- MgFe2(PO4)2 in C2/c: DFT-HSE06 calculated bandgap 3.45 eV
- Tl3MnHf2Se6 in C2/m: r2SCAN+rVV10 Fermi-level density of states g(E_F) in the presence of SOC 0.34 per eV per atom
- Co3RhAl4 in P4/mmm: DFT-r2SCAN elastic stiffness constant C11 310 GPa, elastic stiffness constant C12 131 GPa, elastic stiffness constant C13 121 GPa, elastic stiffness constant C33 364 GPa, elastic stiffness constant C44 145 GPa, elastic stiffness constant C66 152 GPa
- BaCuAgSb2 in P4/nmm: r2SCAN+rVV10 minimum copper–antimony bond distance d_min 2.61 Å, minimum silver–antimony bond distance d_min 2.85 Å, minimum barium–antimony bond distance d_min 3.56 Å
- C6H16N2O6P2Pb in C2/c: r2SCAN+rVV10 elastic stiffness constant C46 2.5 GPa
- BaSr2Al4 in Immm: DFT-r2SCAN Drude plasma energy ħΩ_p 2.46 eV, v_F,rms 3.27 ×10⁵ m/s, resistivity–mean free path product (ρλ) 28.2 ×10⁻¹⁶ Ω m², lowest Drude plasma frequency 2.09 eV, maximum plasma frequency 2.96 eV, electrical resistivity times electron mean free path (ρ·λ) for transport along the best axis 19.1 ×10⁻¹⁶ Ω m²
- Cs3KV2Br9 in C2/m: r2SCAN+U+rVV10 effective mass of electrons at an angle of 17° to [101] 13 m₀
- HfZr4N6 in Cmcm: DFT-r2SCAN CIE L* 47, colour parameter a* 10, color parameter b* -12, chroma (C*_ab) 15
- TaNb14Sb in P4/mmm: DFT-r2SCAN imaginary part of the interband dielectric function at 3 eV 20, imaginary part of the interband dielectric function at 5 eV 17
- CaCu2F6 in C2/m: DFT-r2SCAN elastic stiffness constant C11 66.3 GPa, elastic stiffness constant C12 33.0 GPa, elastic stiffness constant C13 38.2 GPa, elastic stiffness constant C22 175 GPa, elastic stiffness constant C23 35.1 GPa, elastic stiffness constant C33 81.5 GPa
- C8H8Br2CdN2S2 in P-1: r2SCAN + spin-orbit coupling valence-band spin splitting Δ_v 0.00 meV, linear spin-splitting coefficient for holes 0.00 eV Å, CB spin splitting 0.00 meV, linear spin-splitting coefficient of the conduction band 0.00 eV Å
- CsMn2PuBr8 in R-3: DFT-HSE06 calculated smallest direct band-gap energy E_g,dir 3.17 eV
- Co2Zn in I4/mmm: DFT-r2SCAN bare conduction-electron plasma energy E_p 6.95 eV, minimum unscreened plasma energy over polarizations 6.27 eV, lowest plasmon energy ħω_pl 13.02 eV, LSPR quality factor −ε′/ε″ (λ = 633 nm) 0.45, solar absorptance of an opaque sample 31 %, fraction of daylight transmitted by a 10-nm-thick film 24 %
- RbSbB2O6 in Cc: DFT-r2SCAN electron effective mass at 14° from c* 0.53 m₀, electron effective mass along a direction 14° from [100] 0.59 m₀, electron effective mass along the b axis 0.84 m₀
- Hf3NbZn2 in P4/mmm: DFT-r2SCAN imaginary part of the interband dielectric function at 3 eV 17, imaginary part of the interband dielectric function at 5 eV 12
- Mg3IrCu2 in P-3m1: DFT-r2SCAN bare conduction-electron plasma energy E_p 5.52 eV, minimum unscreened plasma energy over polarizations 5.09 eV, lowest plasmon energy ħω_pl 14.53 eV, LSPR quality factor −ε′/ε″ (λ = 633 nm) 0.95, solar absorptance of an opaque sample 25 %, fraction of daylight transmitted by a 10-nm-thick film 28 %
- C11H8Cl2N2OZn in C2/c: r2SCAN+rVV10 valence-band hole effective mass at an angle of 4° to c 2.5 m₀, hole effective mass along the b axis 4.9 m₀, m_h at 4° to the (100) plane normal 13 m₀
- Li3Y2NpSe6 in C2/m: DFT-r2SCAN heat of formation -1.89 eV/atom
- Rb6H5I in C2/m: r2SCAN+rVV10 energy separation ΔE to the next valence band 0.00 eV
- Hf3Zr3CoSb2 in P-62m: DFT-r2SCAN calculated bandgap 0.00 eV
- C9H6N2O5 in P-1: r2SCAN+rVV10 ΔE_hull 219 meV/atom, E_coh 5.32 eV/atom, ρ 1.74 g/cm^3
- CoSb(PO4)2 in P-1: r2SCAN+U heat of formation -2.04 eV/atom
- Cu2C4N2H4SI2 in P-1: r2SCAN+rVV10 ΔE_hull 192 meV/atom, E_coh 4.35 eV/atom, ρ 3.67 g/cm^3, formation enthalpy with spin-orbit coupling -0.074 eV/atom
- C20H14Cl2 in P2_1/c: r2SCAN+rVV10 calculated bandgap 2.54 eV
- Rb6H5Cl in C2/m: r2SCAN+rVV10 hole eff. mass (13° from ab-plane normal) 1.4 m₀, hole band mass in a direction inclined at 13° to [100] 2.3 m₀, hole effective mass along the b axis 4.0 m₀
- NaV3(SO4)2(OH)6 in R-3m: r2SCAN+U effective density of states in the valence band at 300 K 7.5e+20 cm^-3, separation of the two highest valence bands in the VBM spin channel 0.02 eV, absolute energy difference between the majority- and minority-spin VBMs 1.97 eV
- Ag3OsCl2F6 in C2/m: DFT-r2SCAN Ag 4d electron count per atom (filled states) 9.9, centre of gravity of the occupied Ag 4d states with respect to the top of the valence band -1.79 eV, Os 5d electron count per atom (filled states) 5.0, centre of gravity of the occupied Os 5d states with respect to the top of the valence band -5.22 eV, Cl 3p electron count per atom (filled states) 5.5, centre of gravity of the occupied Cl 3p states with respect to the top of the valence band -2.93 eV
- Pt2Te3S in C2/m: r2SCAN+rVV10 Drude plasma energy ħΩ_p 1.71 eV, v_F,rms 3.79 ×10⁵ m/s, resistivity–mean free path product (ρλ) 67.3 ×10⁻¹⁶ Ω m², lowest Drude plasma frequency 1.45 eV, maximum plasma frequency 1.84 eV, electrical resistivity times electron mean free path (ρ·λ) for transport along the best axis 60.4 ×10⁻¹⁶ Ω m²
- BaCaCu2As2 in P-3m1: DFT-HSE06 calculated bandgap 0.12 eV
- La11Co4Ge6 in C2/m: DFT-r2SCAN La 5d electron count per atom (filled states) 2.1, DOS-weighted average of E − E_F over occupied La 5d states -1.69 eV, La 4f electron count per atom (filled states) 0.2, DOS-weighted average of E − E_F over occupied La 4f states -1.21 eV, Co 3d electron count per atom (filled states) 7.8, DOS-weighted average of E − E_F over occupied Co 3d states -2.02 eV
- SrPuF5 in C2/c: r2SCAN+U magnetic moment per atom 0.00 μB per atom
- gadolinium ferroborate (GdFe3(BO3)4) in P3_121: DFT-HSE06 calculated bandgap 3.76 eV